DFT results

We ran TASK on O vacancy with 2 added Cl atoms near the amorphous HfO₂/amorphous In₂O₃ interface (0.6 Å into the amorphous In2O3 from interface 1) (remark: one site in one model; a metastable level in HSE06; the glass itself may hold the carrier; includes a wider rearrangement of the stack; the same calculation in HSE06 missed its lab check) and found that its +2/+1 trap level above the valence band edge of amorphous In₂O₃ is 0.29 eV and its +1/0 trap level above the valence band edge of amorphous In₂O₃ is 0.27 eV.